Simulation summary

compound  system  theory  remark  BE(Zr 3d5/2) relative to E_vac of the surface prior to adsorption (single-line experimental calibration) [eV]
hydroxylated monoclinic ZrO₂(1̄11) surface (4.5 bridging OH/nm²)  surface Zr atom (bonded to 8 O; 1.9 Å below the adsorbate-free surface's top heavy atom) beside intact adsorbed HCOOH, areal coverage of 0.75 per square nanometer  r2SCAN ΔSCF on r2SCAN+rVV10 geometries  its lab check passed, but had no case like this; its calibration, in a metal, may not carry over; at best metastable, as a reacted form is lower; a bond of the surface opens; less sure for a transition metal in a compound  186.31
α-cristobalite SiO₂(101) surface with 4.9 single silanol groups per nm²  Zr atom (bonded to 4 F, and to 2 O of the surface) of intact adsorbed ZrF4, areal coverage of 0.61 per square nanometer  r2SCAN ΔSCF on r2SCAN+rVV10 geometries  its lab check passed, but had no case like this; its calibration, in a metal, may not carry over; less sure for a transition metal in a compound  189.24
bare amorphous InGaZnO₄ substrate  Zr atom (bonded to 3 N and 5 C, and to O of the surface) of intact adsorbed ZrCp(NMe2)3, areal coverage of 0.86 per square nanometer  r2SCAN ΔSCF on r2SCAN+rVV10 geometries  its lab check passed, but had no case like this; one small patch, and a learned potential made the glass; its calibration, in a metal, may not carry over; at best metastable, as a reacted form is lower; less sure for a transition metal in a compound  186.84
Si₃N₄ (amorphous, 4.3 NH₂ + 4.3 NH per nm²)  Zr atom (bonded to 3 N and 5 C, and to N of the surface) of intact adsorbed ZrCp(NMe2)3, areal coverage of 0.86 per square nanometer  PBEsol ΔSCF on r2SCAN+rVV10 geometries  its lab check passed, but had no case like this; one small patch, and a learned potential made the glass; the surface is metastable, as it has a lower form; partly dissociated, with a bond stretched by over 18%; its calibration, in a metal, may not carry over; a bond of the surface opens; less sure for a transition metal in a compound  185.20
hydroxylated alpha-phase Al₂O₃ (0001) with 15.3 × 10¹⁴ bridging OH groups per cm²  Zr atom (bonded to 4 N, and to O of the surface) of intact adsorbed Zr(NMe2)4, areal coverage of 0.73 per square nanometer  PBEsol ΔSCF on r2SCAN+rVV10 geometries  its lab check passed, but had no case like this; its calibration, in a metal, may not carry over; less sure for a transition metal in a compound  184.50
amorphous HfO₂ with 6.7 OH groups/nm²  Zr atom (in C8H25N4Zr; bonded to 4 N, and to 2 O of the surface) of reacted Zr(NMe2)4 (turned into C8H25N4Zr (with H from the slab, on Hf and O)), areal coverage of 0.84 per square nanometer  HSE06 ΔSCF on r2SCAN+rVV10 geometries  its lab check passed, but had no case like this; one small patch, and a learned potential made the glass; its calibration, in a metal, may not carry over; other products may be lower; less sure for a transition metal in a compound  185.91